First-principles data

PET-MAD-S 1.6+D3(BJ) (machine-learned potential) gives monoclinic Ag1 Cu1 Ga2 S1 Te3 (space group Cm, #8) a polycrystalline transverse sound velocity of 1.912 km s⁻¹ and a Debye temperature from elastic constants of 215.3 K.
DFT-HSE06 gives BaGa2O4 (space group C2) a polycrystalline transverse sound velocity of 2.645 km s⁻¹ and a Debye temperature from elastic constants of 349.5 K.